Simulation summary

crystal, space group, case, method, remark, mean rate of pure mass-difference scattering of phonons by defects at 2 THz [ns⁻¹], mean rate of pure mass-difference scattering of phonons by defects at 3 THz [ns⁻¹], mean rate of pure mass-difference scattering of phonons by defects at 4 THz [ns⁻¹], mean rate of pure mass-difference scattering of phonons by defects at 6 THz [ns⁻¹], mean rate of pure mass-difference scattering of phonons by defects at 8 THz [ns⁻¹], mean rate of pure mass-difference scattering of phonons by defects at 12 THz [ns⁻¹]
4H-SiC, P63mc, "Al on C's site, 4H polytype, hexagonal (h) C site, charge +3, 2 unpaired electrons, Al relaxed off the site, like an interstitial beside a vacancy, no free-carrier scattering, 1e20 defects/cm³", HSE06 (partly with r2SCAN force constants) + T-matrix and Boltzmann transport, "the same calculation in r2SCAN missed its lab check on dopants that give free carriers; leaves out scattering by the defect's spin or reorientation; from a small supercell, whose images affect the defect strongly", 0.021, 0.11, 0.38, 2.5, 16, 11